regular Si-O bond near the a-Y2O3/a-SiO2 interface, 0.7 Å into the amorphous SiO2 from interface 1, total charge 0, reaction: among the atoms of Si-O + a free H atom, a step that breaks Y-O, Y-O and Si-O and forms Y-O, Y-O, Y-O and O-H by r2SCAN+rVV10 + transition-state theory with a kT/h prefactor (remark: one path at one site in one model; a more direct path may be much lower; an end point may not be fully relaxed; may include a change elsewhere in the stack; not checked against measurements) → log10 k_f (k_f in s⁻¹, ZPE-corrected) at 125 °C -0.2, log10 k_f (k_f in s⁻¹, ZPE-corrected) at 400 °C 5.4, base-10 logarithm of the reverse rate constant (s⁻¹) including zero-point energy at 125 °C -3.5, base-10 logarithm of the reverse rate constant (s⁻¹) including zero-point energy at 400 °C 3.5
diffusion of the pair of substitutional As and a vacancy on Si sites along the (103)[010] symmetric tilt grain boundary in C11b MoSi2 by RPBE (remark: not checked against measurements) → segregation energy referenced to the identical defect in bulk MoSi2 (negative values favor segregation) -1.28 eV